ordered GeTe₀.₅Se₀.₅ (space group R3m) by HSE06 → computed smallest direct gap 0.98 eV, calculated density 5.71 g/cm^3, energy relative to competing phases 64 meV per atom
LiPtAl₂ (space group Fm3̄m), spin-orbit: if heavy by Ziman's formula (on r2SCAN's electron-phonon coupling, with PBEsol's spin-orbit correction) → temperature coefficient of the phonon-limited resistivity at room temperature (r2SCAN, with any spin-orbit correction) 0.399 % per K
Li₂AlNbO₄ (space group P6₃/mmc), element: O by r2SCAN → mean O 1s core-level shift due to screening 1.76 eV
Nb₂Fe₂SnTe (space group P4̄m2) by r2SCAN+rVV10 → modulus of rigidity 87 GPa, tensile modulus 224 GPa
WRe2N (space group P-6m2) by r2SCAN, with independent particles → imaginary part of the film's refractive index at 365 nm 2.71, 365 nm refractive index (RI) of the film 4.05
Ga3AlN4 (space group Cm) by HSE06 → V/N 11.1 Å³/atom
BIT (space group I4̄3d) by PBEsol → calculated density 6.31 g/cm^3, energy relative to competing phases 52 meV per atom [expt.: Bi4Ti3O12 (orthorhombic, Aea2): density = 7.85 g/cm³]
Al₂Ge₂O₇ (space group P2/m) by DD-r2SCANH with spin-orbit coupling → difference between the lowest direct and fundamental band gaps (E_dir − Eg) in DD-r2SCANH 0.00 eV
TiNiSb (space group P6₃mc) by r2SCAN+rVV10 → signed spin polarisation of the current (majority +, minority −) 0.00 %, root mean square Fermi velocity 1.44 10⁵ m/s, minimum plasma energy ħω_p over all directions 0.64 eV, ρλ product 57.0 10⁻¹⁶ Ω m², (ρλ)_min (best transport axis) 42.6 10⁻¹⁶ Ω m², resistivity × electron MFP, worst axis 176.7 10⁻¹⁶ Ω m²
Be₃InPS₃ (space group R3m) by r2SCAN+rVV10 → B0 85 GPa
Rh₃Zn₂Si (space group P3̄m1), spin-orbit: if heavy by phonons alone in r2SCAN, at 300 K → phonon-limited electrical resistivity at room temperature (r2SCAN, including any spin-orbit correction) 5.58 micro-ohm cm, conduction-electron mean free path at room temperature calculated with r2SCAN plus any correction for spin-orbit interaction 37.4 nm
Li₂TiS₃ (space group P1̄) by HSE06, on the structure from r2SCAN → optical dielectric constant ε∞ calculated with HSE06 7.77